{"formula": "Co₂Pd₂Ni₅", "case": "(100)-oriented slab, about 10 Å thick (on the ordered crystal's own axes), with Fe for the outermost Co", "xc": "PBEsol", "total magnetic moment per atom [μ_B/atom]": 1.00}
{"formula": "Fe₂Ge", "case": "(10-10)-oriented slab, about 11 Å thick, with Ni for the outermost Fe", "xc": "HSE12s", "total magnetic moment per atom [μ_B/atom]": 1.74}